crystal & space group & case & functional & remark & transition level above valence band (-1/-2) [eV] \\
\hline
β-silicon nitride & P6$_{3}$/m, No. 176 & $\mathrm{Ca_{Si}}$ defect & G₀W₀@r2SCAN + r2SCAN relaxation energies & the host's gap may be too narrow; not converged with the cell's size; not checked against measurements & 2.20 \\